Computed values

C1 Hf2 N2 Zr1 (space group P3m1, trigonal) by r²SCAN+SOC => density of states N(E) averaged over approximately E<sub>F</sub> ± 0.4 eV 0.272 states/eV per atom
AlN (space group F-43m), (110) surface, 4.7 Å film by GGA-PBE => ionization potential 5.2 eV [lab value: AlN (P63mc): ionisation energy = 9.5 eV (air-exposed epitaxial film, unchanged after sputter and anneal, synchrotron ARUPS)]